Simulation summary

| formula | system | functional | length of the new Si-Si bond in the product [Å] |
|---|---|---|---|
| H-passivated Si(100)-(2×1), each dimer atom bonded to one H | reaction Si-H* + Si2Cl6 → Si-Si(SiCl3)Cl2* + HCl (ligand exchange on a hydrogen-ended surface; SiCl3 = trichlorosilyl), 1.18 nm² surface cell | r²SCAN+rVV10 | 2.34 |